Simulation summary

- m-hafnium(IV) oxide, vacancy-silicon pair (Va(O)–Si(Hf)), charge -1, spin 1/2, on the O site with 3 Hf at a mean 2.08 Å, about C1 symmetry, nucleus: Hf with 7 O at 2.03 to 2.25 Å, 3.41 Å from the atom with the most spin: DD-PBE0 on HSE06 geometries (remark: the isotropic part lacks core polarization) isotropic hyperfine coupling constant of ¹⁷⁷Hf 17.7 MHz, ¹⁷⁷Hf anisotropic hyperfine parameter b (A∥ = a + 2b) 0.86 MHz